Simulation summary

formula	symmetry	case	functional	remark	formation energy [eV per atom]	measured
In3Cu5O4	Cm	-	PBE+D3(BJ)	doubtful: it includes the strain energy of another functional's geometry	-0.40	-
NbSnSe4	P-3m1	-	PBE	doubtful: it includes the strain energy of another functional's geometry	-0.53	-
CdCl2	P-4m2	-	PBE+D3(BJ)	-	-1.10	CdCl2 (R-3m): formation enthalpy -389 kJ/mol (298 K)
zinc-blende SiGe	F-43m	-	LDA	-	0.02	-
Ag2Ni3P	R-3m	-	PBE	-	-0.12	-
Ga4PAs3	Pmm2	-	TPSS	doubtful: it includes the strain energy of another functional's geometry	-0.35	-
W3TaS5Se3	P3m1	-	LDA	doubtful: it includes the strain energy of another functional's geometry	-0.90	-
MgZnAsI	P3m1	-	LDA	-	-0.48	-
AgCu5Sb2	Amm2	-	SevenNet-l3i5 (machine-learned potential)	-	0.07	-
MnFe2Co3Ni6	Pmm2	-	PBE	doubtful: it includes the strain energy of another functional's geometry	-0.04	-
MoMn2BiO8	C2/m	-	PBE+U	-	-1.79	-
ordered Hf0.5Ti0.5Se1.5Te0.5	-	atomically thin sheet	PET-OMat-S (machine-learned potential)	-	-1.10	-
Ga3Zn	Pm-3m	-	PET-OMat-S (machine-learned potential)	-	0.04	-
CdHgZnSe3	P3m1	-	PET-MAD-S 1.6 (machine-learned potential)	-	-0.61	-
Ge3S4Se2	P-3m1	-	rev-vdW-DF2	doubtful: it includes the strain energy of another functional's geometry	-0.25	-
ordered Ta0.5Nb0.5P	P1	-	PET-MAD-S 1.6+D3(BJ) (machine-learned potential)	-	-1.11	-
CoIrPt2CuAl5	Pm	-	PBEsol	-	-0.74	-
Ba4Sn3PbO12	Im-3m	-	SevenNet-0 (machine-learned potential)	-	-2.10	-
GdHgTl	P63/mmc	-	MACE-MPA-0 (machine-learned potential)	-	-0.32	-
ilmenite-type LiNbO3	R-3	-	PBE	-	-2.54	LiNbO3 (hexagonal, R3c): formation enthalpy -1365.2 kJ/mol (298 K)
Sc5InN6	C2/m	-	r2SCAN	-	-1.80	-
TlCoSb	Pna21	-	PBE	-	0.21	-
ordered Cd0.5Zn0.5F2	Cmmm	-	PBEsol	-	-2.19	-
ordered Hg0.25Zn0.75S	P3m1	-	PBE	-	-0.60	-
ordered Ga0.5Al0.5P0.5Sb0.5	R3m	-	LDA	-	-0.24	-
Fe3Se4	C2/m	ferromagnetically ordered	PBE	doubtful: it includes the strain energy of another functional's geometry	-0.20	Fe3Se4 (C2/m): formation enthalpy -50.7 kcal/mol, or -0.314 eV/atom (298 K)
ordered YSc0.5In0.5N2	P4mm	-	LDA	-	-1.64	-
ordered PtGe0.5Si0.5	P21/m	-	optB88-vdW	doubtful: it includes the strain energy of another functional's geometry	-0.51	-
SbTaC2	P3m1	-	LDA	doubtful: it includes the strain energy of another functional's geometry	0.66	-
Ca2Ta2O7	Fd-3m	-	PBEsol	-	-3.12	-
ordered MoSe1.75Te0.25	Pm	-	LDA	doubtful: it includes the strain energy of another functional's geometry	-0.65	-
In3As2Sb	Cm	-	PBEsol	-	-0.14	-